With HSE06, we obtain for a Si vacancy near the interface of HfO<sub>2</sub>/SiO<sub>2</sub> on Si<sub>0.75</sub>Ge<sub>0.25</sub>(001) strained in-plane to Si (site 7.3 Å inside Si<sub>0.75</sub>Ge<sub>0.25</sub> from interface 4, where the lower (001) face of Si<sub>0.75</sub>Ge<sub>0.25</sub> meets SiO<sub>2</sub>, with 1 Ge and 3 Si nearest neighbours) (remark: one site in one model; a nearby site is lower; a lower state of another sort isn't counted; includes a wider rearrangement of the stack; not converged with the cell's size; this method missed its lab check; includes rebonding) an optical (vertical) defect level for charge -1 → -2, referenced to the valence band edge of Si<sub>0.75</sub>Ge<sub>0.25</sub> of 0.82 eV, an E<sub>rel</sub> (q: -1 → -2, after the vertical transition) of 0.28 eV, an optical (vertical) defect level for charge -2 → -1, referenced to the valence band edge of Si<sub>0.75</sub>Ge<sub>0.25</sub> of 0.32 eV, an E<sub>rel</sub> (q: -2 → -1, after the vertical transition) of 0.22 eV and a ΔQ = (Σ m<sub>i</sub> ΔR_i²)^½ between charge states -1 and -2 of 3.9 amu^½ Å. Calculations on Zn on Si's site near the interface of pseudomorphic Si0.75Ge0.25 on Si(001) (2.0 Å into the Si from interface 1, at a site bonded to 4 Si) with HSE06 (remark: one site in one model; this method missed its lab check) yield an optical (vertical) defect level for charge 0 → -1, referenced to the valence band edge of Si<sub>0.75</sub>Ge<sub>0.25</sub> of 0.11 eV, an E<sub>rel</sub> (q: 0 → -1, after the vertical transition) of 0.07 eV, an optical (vertical) defect level for charge -1 → 0, referenced to the valence band edge of Si<sub>0.75</sub>Ge<sub>0.25</sub> of -0.02 eV, an E<sub>rel</sub> (q: -1 → 0, after the vertical transition) of 0.05 eV and a ΔQ = (Σ m<sub>i</sub> ΔR_i²)^½ between charge states 0 and -1 of 1.7 amu^½ Å.